Calculated properties

Task: estimate the HSE06 result for the (11-20) surface of GaAl3BAs5 [R3m] (5.8 Å film).
Answer: mean NN distance 2.291 Å, separation of the film's two opposite outermost atomic planes 4.584 Å and smallest interatomic separation 1.736 Å

Q: What does PBEsol give for the KGdS₂(112̄0) surface [R3̄m, no. 166] (6.1 Å film)?
A: The mean NN distance is 2.769 Å, the separation of the film's two opposite outermost atomic planes is 4.373 Å and the smallest interatomic separation is 2.600 Å.

Task: estimate the r2SCAN result for the Hf₂CoGe₂(100) surface [P4/mbm, no. 127] (12.4 Å film).
Answer: mean NN distance 2.511 Å, separation of the film's two opposite outermost atomic planes 11.76 Å and smallest interatomic separation 2.336 Å

Q: What does PBEsol give for a (101̄1)-oriented film of W₃Te₄ (about 14 Å thick, with Se for the outermost Te)?
A: The mean NN distance is 2.668 Å, the thickness t measured between outermost atomic centres is 11.99 Å and the d_NN between a substituted site and the rest of the film is 2.536 Å.

Q: What does r2SCAN give for the orthorhombic CsAgCl₂(001) surface (5.5 Å film)?
A: The mean NN distance is 2.780 Å, the separation of the film's two opposite outermost atomic planes is 3.140 Å and the smallest interatomic separation is 2.514 Å.

Q: What does r2SCAN give for the (10-10) surface of YPd2Sn [P63/mmc] (3.9 Å film)?
A: The mean NN distance is 2.683 Å, the separation of the film's two opposite outermost atomic planes is 2.554 Å and the smallest interatomic separation is 2.665 Å.

Q: What does r2SCAN give for the (001) surface of Ti4NiAl7 [Immm] (18.0 Å film)?
A: The mean NN distance is 2.679 Å, the separation of the film's two opposite outermost atomic planes is 16.02 Å and the smallest interatomic separation is 2.643 Å.

Task: estimate the r2SCAN result for the Nb₃Pd(010) surface [Cmmm, no. 65] (4.4 Å film).
Answer: mean NN distance 2.692 Å, separation of the film's two opposite outermost atomic planes 2.301 Å and smallest interatomic separation 2.651 Å